According to DFT-r2SCAN, NdAgPo2 [P212121] has a density of 8.24 g/cm³ and an energy above competing phases of 55 meV/atom.

At the DFT-r2SCAN level, ThZn2BaO5 [P4/mmm, #123] shows a volume of 13.7 Å³/atom.

According to r2SCAN, averaged at 300 K, half-Heusler FeTaSb has a mean hole mass of 0.99 mₑ.

At the DFT-r2SCAN level, ordered SrAlSn0.5Si0.5 [Pmm2, #25] shows an energy of formation of -0.47 eV/atom.

As measured, PbBe2P2O8 (P21/c) has a density of 4.504 g/cm³ (hurlbutite type, calculated from X-ray cell, X-ray diffraction). According to r2SCAN+rVV10, PbBe2P2O8 [P2_1/c, #14] has a density of 4.59 g/cm³, an energy above competing phases of -51 meV/atom and a cohesive energy of 5.72 eV/atom.

At the r2SCAN+rVV10 level, Pb4HgTe5 [P3m1] (remark: without LO-TO splitting) shows a top optical phonon of 155 cm-1.

According to r2SCAN+rVV10, SnRbF3 [R3m, #160] has a density of 4.21 g/cm³, an energy above competing phases of 97 meV/atom and a cohesive energy of 4.04 eV/atom.

According to DFT-r2SCAN, Th2YC [P-3m1, #164] (spin-restricted) has an energy of formation of -0.16 eV/atom.

At the DFT-r2SCAN level, dolomite-type Mg0.5Cd0.5CO3 [R-3, #148] shows a holes' distance to the next band at their edge of 0.43 eV, a least vertical distance from the electrons' band to the next, near its edge of 1.19 eV and a holes' least distance to the next band, among the states near their edge of 0.02 eV.

At the r2SCAN+rVV10 level, AlInCdTe4 [I-4, #82] shows a calculated Kane energy of the transition across the least direct gap of 9.30 eV and a calculated height of the onset of absorption above the band gap of 0.13 eV.

Measurements on BaLi2Si (Pmmn) find a density of 2.99 g/cm³ (X-ray density). According to DFT-r2SCAN, BaLi2Si [Pmmn, #59] has a density of 3.01 g/cm³, an energy above competing phases of -24 meV/atom, a cohesive energy of 2.81 eV/atom and a states at Fermi level of 0.08 per eV per atom.

At the DFT-HSE06 level, SnRb2O3 [Cmcm, #63] shows a calculated least direct gap of 3.93 eV.

According to DFT-r2SCAN, SrS2C2N2 [Immm, #71] has a net moment of 0.00 μB/atom.

At the r2SCAN+rVV10 level, NaSi2N3 [Cmc2_1, #36] shows a density-of-states mass of the electrons of 0.41 mₑ, an electron mass in the lightest direction of 0.39 mₑ, an electron mass in the heaviest direction of 0.44 mₑ, an electrons' distance to the next band at their edge of 0.75 eV, a density-of-states mass of the holes of 3.34 mₑ and a hole mass in the lightest direction of 0.92 mₑ.

At the isotropic Eliashberg theory in r2SCAN level, Ti3Al [P63/mmc] shows a superconducting temperature by isotropic Eliashberg theory in r2SCAN of 0.0 K.

According to PBEsol, harmonic, NaSbN2 [R-3m] (element: Sb) has a lowest optical phonon at Γ (negative if imaginary) by PBEsol of 135 cm⁻¹, a highest phonon at Γ without the LO shift by PBEsol of 564 cm⁻¹, a lowest phonon among the waves that double the cell (negative if imaginary) by PBEsol of 53 cm⁻¹, a most imaginary phonon (negative, or 0 if there is none) by PBEsol of 0 cm⁻¹, a top of the phonon spectrum by PBEsol of 633 cm⁻¹ and a mean phonon frequency by PBEsol of 341 cm⁻¹.